Calculated properties

## ferroelectric o-phase (Pca21) Hf<sub>0.5</sub>Zr<sub>0.5</sub>O<sub>2</sub> (001) layer between two grounded Ti-terminated TiN (111) contacts, 8 cation planes thick, ordered alloy, rock-salt TiN strained to fit the film, abrupt single-domain model, polarization counted from cubic fluorite, with 1 O added for each outermost cation at its top interface, polarized toward the top interface, at the interface that the polarization points toward
r2SCAN+rVV10 results
remark: not checked against measurements; the film reconstructed here
areal density of contacts between hafnium in the film and titanium in the electrode: 12.6 per nm²
closest Hf(film)···Ti(electrode) contact: 2.89 Å
mean interfacial bond length between film Hf and electrode Ti: 3.39 Å